First-principles data

r²SCAN+rVV10 predicts that a 2-atom W cluster on TiN(111), with a full layer of O in the places of the next N, and H on one O in three (not reacted with the substrate) (remark: this method missed its lab check; rests on an intact structure that is metastable against reacting with the surface; an idealized termination) has an energy of the heaped or upright form less the flat-lying form of 0.49 eV.
PBEsol predicts that a 3-atom Sn cluster on the bare α-Al2O3(0001) surface (not reacted with the substrate) (remark: the same calculation in r2SCAN+rVV10 missed its lab check) has an energy of the heaped or upright form less the flat-lying form of 1.10 eV.
r²SCAN+rVV10 gives Ni5 cluster on freestanding monolayer MoS2 with one in 16 top S atoms missing (not reacted with the substrate) (remark: this method missed its lab check; rests on an intact structure that is metastable against reacting with the surface) an energy of the heaped or upright form less the flat-lying form of -0.09 eV.
RPBE predicts that a 5-atom Co cluster on Al(111) (unreacted with the surface) (remark: the same calculation in r2SCAN+rVV10 missed its lab check; rests on an intact structure that is metastable against reacting with the surface) has an energy of the heaped or upright form less the flat-lying form of 0.57 eV.
rev-vdW-DF2 predicts that a 4-atom Rh cluster on graphene (unreacted with the surface) (remark: the same calculation in r2SCAN+rVV10 missed its lab check) has an energy of the heaped or upright form less the flat-lying form of -0.75 eV.
PBEsol gives a 4-atom W cluster on Cu(100) (unreacted with the surface) (remark: the same calculation in r2SCAN+rVV10 missed its lab check) an energy of the heaped or upright form less the flat-lying form of 1.54 eV.
PBEsol gives W_3 on the (101) surface of α-cristobalite SiO2 bearing 4.9 F atoms per nm² (not reacted with the substrate) (remark: the same calculation in r2SCAN+rVV10 missed its lab check; a much lower form may have been missed; rests on an intact structure that is metastable against reacting with the surface; the flat form isn't level) an energy of the heaped or upright form less the flat-lying form of 1.02 eV.
rev-vdW-DF2 gives a Ti cluster of 3 atoms on the Si(111) surface, each top Si site bearing a single CH3 (not reacted with the substrate) (remark: the same calculation in r2SCAN+rVV10 missed its lab check; rests on an intact structure that is metastable against reacting with the surface) an energy of the heaped or upright form less the flat-lying form of 0.08 eV.
PBEsol predicts that a 3-atom Au cluster on Ru(0001), with a full layer of H in fcc hollows (not reacted with the substrate) (remark: the same calculation in r2SCAN+rVV10 missed its lab check) has an energy of the heaped or upright form less the flat-lying form of 0.09 eV.
RPBE predicts that antimony cluster (n = 4) on a bare TaN(100) substrate in the distorted cubic phase (not reacted with the substrate) (remark: the same calculation in r2SCAN+rVV10 missed its lab check; a soft, vacancy-free slab, unlike the real crystal) has an energy of the heaped or upright form less the flat-lying form of 1.01 eV.
PBEsol predicts that a 4-atom Ru cluster on bare β-Mo2N(001) (unreacted with the surface) (remark: the same calculation in r2SCAN+rVV10 missed its lab check; rests on an intact structure that is metastable against reacting with the surface) has an energy of the heaped or upright form less the flat-lying form of 0.73 eV.
RPBE gives a 2-atom Ru cluster on bare NiAl(110) (unreacted with the surface) (remark: the same calculation in r2SCAN+rVV10 missed its lab check) an energy of the heaped or upright form less the flat-lying form of 2.26 eV.
rev-vdW-DF2 predicts that a supported Fe_5 cluster on bare m-HfO2(-111) (not reacted with the substrate) (remark: the same calculation in r2SCAN+rVV10 missed its lab check; the flat form isn't level) has an energy of the heaped or upright form less the flat-lying form of -0.60 eV.
r²SCAN+rVV10 gives Co_5 cluster on monolayer WSe2 (not reacted with the substrate) (remark: this method missed its lab check; rests on an intact structure that is metastable against reacting with the surface) an energy of the heaped or upright form less the flat-lying form of -0.40 eV.
PBEsol gives Ag_2 cluster on monolayer WS2 (not reacted with the substrate) (remark: the same calculation in r2SCAN+rVV10 missed its lab check) an energy of the heaped or upright form less the flat-lying form of -0.03 eV.
PBEsol gives Pt_2 cluster on the clean GaN(10-10) surface (not reacted with the substrate) (remark: the same calculation in r2SCAN+rVV10 missed its lab check) an energy of the heaped or upright form less the flat-lying form of 1.72 eV.